Computed values

crystal, symmetry, system, functional, result
MAX-phase V2GaC, -, "(10-10) slab, V2Ga termination above 2 C", DFT (r2SCAN), outward displacement of the outermost V atoms relative to the slab centre -0.22 Å; outward displacement of the outermost Ga atoms relative to the slab centre -0.06 Å
AgAlSeS, "I212121, No. 24", "(101) slab, Se termination above Al, from the bulk band edges", DFT (r2SCAN), electron affinity (EA) 4.10 eV